Computed values

Task: estimate the DFT-r2SCAN result for Hf at the Σ3 (111)[1-10] symmetric tilt grain boundary in bcc Mo (one solute atom per 0.69 nm²) (remark: not checked against measurements).
Answer: free-surface segregation energy, ΔE_seg^FS, relative to substitutional solute in bulk Mo, for the lowest-energy site on either fracture surface (negative = segregation favored) -0.58 eV

Task: estimate the r2SCAN ΔSCF on r2SCAN+rVV10 geometries result for a surface Hf atom (bonded to 6 O, and to Cl of the adsorbate; 1.9 Å below the adsorbate-free surface's top heavy atom; one of 2 alike) beside reacted PCl3 (split into Cl2P (on Hf and O) and Cl (on Hf)) on (-111)-oriented monoclinic HfO2 after surface hydroxylation (2.3 × 10¹⁴ terminal and 2.3 × 10¹⁴ bridging OH groups/cm²) (surface concentration Γ = 0.76 nm⁻²) (remark: its lab check passed, but had no case like this; its calibration, in a metal, may not carry over; other products may be lower; less sure for a transition metal in a compound).
Answer: Hf 4f7/2 core ionization energy (relative to the vacuum level of the surface with no adsorbate, calibrated using one experimental peak) 21.35 eV

Q: What does DFT-HSE06 give for H_i near the interfaces of Hf0.5Zr0.5O2 with a SiO2 interlayer on Si(001) (at 0.7 Å from interface 2 into a-SiO2 (first a-SiO2/Hf0.5Zr0.5O2 interface), q = +1: bonded to 1 O, q = -1: bonded to 1 Hf) (remark: one site in one model; one charge is only metastable; the H stays a proton, with its electrons on the stack's own atoms; this method missed its lab check)?
A: The Fermi energy relative to the Si VBM at which charge states +1 and 0 are equally stable is 2.59 eV, the distance of the (+1/0) trap level below EC of Si is -1.47 eV, the E(+1/0) − EV, with EV of amorphous SiO2 is 6.12 eV, the EC − Et (+1/0, a-SiO2) is 1.35 eV, the E(+1/0) − EV, with EV of amorphous Hf0.5Zr0.5O2 is 5.70 eV and the EC − Et (+1/0, a-Hf0.5Zr0.5O2) is -0.39 eV.

Task: estimate the DFT-HSE06 result for Pd substituting for Ga (Pd_Ga) in wurtzite GaN (space group P6_3mc, #186) (charge -1, spin 1, about Cs symmetry, nucleus: Ga with 4 N at 1.91 to 1.97 Å, 3.2 Å from the atom with the most spin, mean of 2 alike).
Answer: e²qQ/h for ⁶⁹Ga -12.3 MHz, quadrupole asymmetry parameter 0.48, atomic spin population (Voronoi partitioning) 0.002 electrons, Ns↑ − Ns↓ in the atom's PAW sphere -0.002 electrons, PAW-sphere p spin population of the atom -0.001 electrons and d-orbital spin population in the atom's PAW sphere 0.003 electrons

Q: What does r2SCAN+rVV10 give for the reaction O-GaMe2* + N2O → O-GaMe(OMe)* + N2 (oxidant's insertion; following O-H* + GaMe3 → O-GaMe2* + CH4; the grafted Ga is bonded to one O and one OH of the surface) on α-cristobalite SiO2(101) slab with 4.9 single Si–OH groups per square nanometer of surface (lateral cell size 1.63 nm²)?
A: The TS bond length of the new Ga-O bond is 1.97 Å, the TS bond length of the new C-O bond is 2.25 Å, the TS bond length of the scissile Ga-C bond is 2.12 Å, the TS bond length of the scissile O-N bond is 1.56 Å and the lower bound on the imaginary frequency of the transition state is 721 cm⁻¹.

Q: What does r2SCAN ΔSCF give for a Zn atom (neighbours O at 1.94, 1.96 and 2.01 Å; H at 1.66 Å; nearest metal Zn at 2.58 Å; 1.66 Å from the defect) at interstitial H (charge -1; as H on metal; nearest metals Zn at 1.7 Å, Zn at 1.7 Å, Zn at 2.6 Å, Zn at 2.7 Å and Zn at 2.9 Å) in amorphous InZnO_x (In/Zn = 1/2) (remark: not checked against measurements; a learned potential made the glass; usually not the lowest form at this charge; includes a lasting rearrangement of the glass; without the cell's charged background, about 0.2 eV higher per unit of positive charge)?
A: The XPS chemical shift ΔEb of the Zn 2p level relative to its mean in the defect-free film is 0.15 eV.

Task: estimate the r2SCAN+rVV10 result for the reaction 1/2 F2(g) → F(surface) on F-covered Rh(111) at a coverage of 1.3 F atoms/nm², starting from the clean surface (A = 0.75 nm² per surface cell) (remark: this method missed its lab check; its electronic state is in doubt; r2SCAN+rVV10's magnetism here may be an artefact).
Answer: mean ΔE_rxn from zero up to this coverage -2.86 eV

Q: What does DFT-r2SCAN give for Mg substituting for Zr (Mg_Zr) in baddeleyite (ZrO2) (μ_tot(q = 0) = 0 μB, μ_tot(q = -1) = 1 μB) (remark: one charge is never the lowest (negative U); one vibration describes it poorly; the host also self-traps holes; from an extrapolated curve; such barriers missed their lab check, and real ones can be far lower)?
A: The nonradiative hole capture barrier in the Marcus approximation, charge state -1 before capture is 0.38 eV.